r²SCAN-D4//ωB97X-D3(BJ) predicts that gaseous SiClBr2 (name: dibromochlorosilyl radical) (remark: not checked against measurements) has a vertical ionisation energy (VIE) of 8.86 eV, an EA_v of 1.86 eV, an EA_ad of 2.84 eV and a vertical photodetachment energy of the anion of 3.56 eV.

r²SCAN predicts that the PbS (110) surface [Fm-3m, cubic] (step-cut slab, t = 16.9 Å, 2D cell 5.98 × 8.45 Å, S atom nearest the vacuum) (remark: may depend on the slab's thickness) has a net Bader charge of -1.02 e and a minimum S-Pb distance of 2.73 angstrom.

r²SCAN molecular dynamics predicts that one impact of a neutral 5 eV H atom on amorphous SiO2 with 1.4 free OH groups per nm² (incident along the normal, aimed at a point 0.1 Å from the highest Si atom, on a line that passes 1.28 Å from O at the top and 1.96 Å from H 0.1 Å above the top, slab at 0 K, depths below the host's highest atom, negative above it) (remark: one trajectory, not a mean; a learned potential made the glass) has a PE gain (t = 0.3 fs) of -0.02 eV, a PE gain (t = 2.3 fs) of 0.01 eV, a PE gain (t = 4.4 fs) of 0.27 eV, a PE gain (t = 6.6 fs) of 1.21 eV, a PE gain (t = 9.4 fs) of 4.40 eV and a PE gain (t = 10.3 fs) of 3.23 eV.

rev-vdW-DF2 predicts that Cp-covered N/Ti-terminated TiN(100) (supercell area of 1.07 nm²) has an electron work function at a surface coverage of 3.7 nm⁻² of 4.69 eV and an average QTAIM (Bader) charge per adsorbate at 3.7 nm⁻² of -0.52 e.

HSE06 gives substitutional phosphorus on the calcium site in cubic CaF2 a zero-phonon transition energy for hole capture by the q = 0 defect of 5.77 eV, a Franck–Condon shift for hole capture at charge 0 of 2.91 eV, a mean energy of the phonons coupled to hole capture by a centre of charge 0 of 38 meV, a lower bound on the electron–phonon coupling strength (Huang–Rhys S) for hole capture at defect charge 0 of 77.0, a classical NMP hole-capture barrier (initial charge state 0) of 0.70 eV and an Eem (radiative h⁺ capture, initial charge 0) of 2.86 eV.

ωB97M(2)//PBE0-D3(BJ) predicts that the gas-phase reaction Al(iPr-amd)I2 → Al(CH3CH(CH3)NC(CH3)NCHCH3)I2 + CH3 (iPr-amd: N,N'-diisopropylacetamidinate) (remark: not checked against measurements) has a ΔHr(T = 298 K) of 339.1 kJ/mol.

HSE06 on r²SCAN geometries predicts that a recoiling Mg atom in MgO [Fm-3m] (bonded to 6 O, 184-atom cell at 0 K, kicked along [-0.03 0.87 1], 41° from pointing at a bonded neighbour, on a line that passes 0.2 Å from the Mg atom 3.0 Å ahead, one trajectory after a recoil of 39.1 eV) (remark: not checked against measurements) has a max. PE over trajectory frames (perfect lattice taken as zero) of 23.94 eV.

PBEsol on HSE06 geometries gives oxygen in an interstitial position in 4H-SiC [P63mc, hexagonal] (polytype 4H, defect charge +1, total spin 1/2, point group close to Cs) a net spin magnetization summed over all C sites of 0.84 electrons, a net spin magnetization summed over all O sites of 0.05 electrons and a net spin magnetization summed over all Si sites of 0.11 electrons.

r²SCAN+rVV10 gives perovskite SrTiO3 with 2 Nb for Ti and 1 Sr vacancy in 8 formula units (lowest arrangement found, stress-free, space group P2, pseudocubic axes a ≤ b ≤ c) (remark: not checked against measurements; the cell is polar, so this may be a frozen ferroelectric's response; omits the quantum motion that keeps real SrTiO3 non-polar; includes local shifts around the defects) an ionic polarization calculated from formal charges of 11.2 μC cm⁻².

PBEsol predicts that the bcc W(110)/O/bcc W(110) junction with 7 O atoms per nm² (bottom layer named first, in-plane close-packed directions parallel) (remark: the same calculation in r2SCAN missed its lab check; an idealized interface) has a work of separation along the weakest cleavage plane of 4.11 J/m2.

ωB97M-V//r²SCAN+rVV10 predicts that the etch step (*N)2SiF2 + H2O(g) → (*N)SiF2(OH) + *NH (H2O breaking the Si-N back bond; once the site has reacted with 1 HF) on amorphous Si3N4 with 4.3 F and 4.3 NH per nm² (initial Si site coordination: 2 F at 1.58/1.58 Å + 2 N at 1.73/1.74 Å, A_cell = 1.16 nm²) (remark: r2SCAN+rVV10 missed its lab check on barriers; its edge-sharing tetrahedra may be unusually reactive; one patch of a glass that a learned potential made; one site of one small amorphous model; the surface is metastable, as it has a lower form) has an activation barrier relative to the adsorbed state of 1.61 eV, an ETS relative to the separated reactants of 1.09 eV and a reverse barrier of 1.80 eV.

HSE06 on r²SCAN+rVV10 geometries predicts that Hf0.5Zr0.5O2:Mg (3.12 cat%) in the monoclinic P21/c phase with compensating V_O on 1.56% of sites (on a (001) polar-phase template at +3% epitaxial strain, in its own energetically favored orientation, one Zr16Hf15MgO63 quasirandom configuration) (remark: not checked against measurements) has a calculated band-gap energy (counting any defect levels) of 5.38 eV.